Within r2SCAN meta-GGA, an In atom (neighbours O at 2.11, 2.11, 2.17 and 2.22 Å; H at 1.77 Å; nearest metal Zn at 3.18 Å; 1.77 Å from the defect) at an O vacancy holding one H (charge -1; as H on metal; the missing O was bonded to 3 In; nearest metals In at 1.9 Å, In at 2.0 Å, In at 3.4 Å, In at 3.5 Å and Zn at 3.5 Å) in indium zinc oxide (amorphous, 5 In per 1 Zn) (remark: not checked against measurements; a learned potential made the glass; it may ionize in a larger cell; metals trap two of the electrons, and in HSE06 such forms are almost never as stable as charge +1; without the cell's charged background, about 0.2 eV higher per unit of positive charge; with the core hole its sign may differ) is found to have an initial-state In 1s binding-energy shift (relative to its element's mean in the defect-free film) of 0.34 eV and an initial-state In 1s binding-energy shift (relative to the same atom without the defect) of 0.25 eV.
Within r2SCAN meta-GGA, an In atom (bonded to 5 O; to 6 O without the defect; 2.51 Å from the defect) at an O vacancy holding one H (charge +1; as H on metal; the missing O was bonded to 4 In and 1 Zn; nearest metals Zn at 2.1 Å, In at 2.3 Å, In at 2.3 Å, In at 2.5 Å and In at 2.7 Å) in indium zinc oxide (amorphous, 2 In per 1 Zn) (remark: not checked against measurements; a learned potential made the glass; without the cell's charged background, about 0.2 eV higher per unit of positive charge; with the core hole its sign may differ) is found to have an initial-state In 1s binding-energy shift (relative to its element's mean in the defect-free film) of 0.29 eV and an initial-state In 1s binding-energy shift (relative to the same atom without the defect) of 0.15 eV.